DFT results

Calculations on the decomposition of molecularly adsorbed CO to surface-bound C and O on the molybdenum (110) face with a pre-existing O adlayer of 10.7 atoms/nm² (simulation cell of 1.12 nm² in the surface plane) with harmonic transition-state theory on r²SCAN+rVV10//rev-vdW-DF2 (remark: the same calculation in rev-vdW-DF2 missed its lab check on clean surfaces' barriers; the layer has a lower arrangement that the search missed; the layer rearranges into a higher form than its reference, and a lower one may exist; any barrier to entering the layer is left out) yield a log10 of the reaction probability per collision from the gas (300 °C, if the layer doesn't block it) of 0.0.
With harmonic transition-state theory on r²SCAN+rVV10//rev-vdW-DF2, we obtain for splitting of AlH(CH₃)₂* into AlH(CH₃)* + CH₃* on the mixed aluminum/rhodium-terminated RhAl(110) surface (remark: the same calculation in rev-vdW-DF2 missed its lab check on barriers; only an estimate, as no saddle converged) a log10 of the reaction probability per collision from the gas (300 °C) of 0.0.
With harmonic transition-state theory on RPBE//rev-vdW-DF2, we obtain for the reaction Rh(acac)(cod)* → Rh(acac)* + cod* on Rh(111) precovered with 10.2 Si per nm² (1.57 nm² cell, acac: acetylacetonate, cod: 1,5-cyclooctadiene) (remark: the barrier may be far too high, as the path may not begin at the reactant's lowest pose; the surface itself rearranges; only an estimate, as no saddle converged; may be too fast, as any rise to the separated fragments isn't counted) a log10 of the reaction probability per collision from the gas (300 °C) of -10.0.
With harmonic transition-state theory on optB88-vdW//rev-vdW-DF2, we obtain for the reaction N2H4* → 2 NH2* on Ir(111) precovered with 1.9 (MeCp) per nm² (1.61 nm² cell) (remark: the same calculation in rev-vdW-DF2 missed its lab check on clean surfaces' barriers; any barrier to entering the layer is left out) a log10 of the reaction probability per collision from the gas (300 °C, if the layer doesn't block it) of 0.0.
With harmonic transition-state theory on r²SCAN+rVV10//rev-vdW-DF2, we obtain for HCOOH* decomposition to HCOO* + H* over Ru(0001) in the presence of coadsorbed ethylcyclopentadienyl (EtCp) at 1.9 nm⁻² (simulation cell of 1.59 nm² in the surface plane) (remark: the same calculation in rev-vdW-DF2 missed its lab check on clean surfaces' barriers; any barrier to entering the layer is left out) a log10 of the reaction probability per collision from the gas (300 °C, if the layer doesn't block it) of 0.0.
With harmonic transition-state theory on optB88-vdW//rev-vdW-DF2, we obtain for the reaction Cu(acac)2* → Cu(acac)* + acac* on Al-terminated θ-CuAl2(001) precovered with 10.9 O per nm² (1.83 nm² cell, acac: acetylacetonate) (remark: the same calculation in rev-vdW-DF2 missed its lab check on clean surfaces' barriers; the layer has a lower arrangement that the search missed; the surface itself rearranges; counts from the reactant's rearranged layer; the top may be too high, as its layer is in a higher form than the reactant's; only an estimate, as no saddle converged; further bonds break past the saddle) a log10 of the reaction probability per collision from the gas (300 °C, if the layer doesn't block it) of 0.0.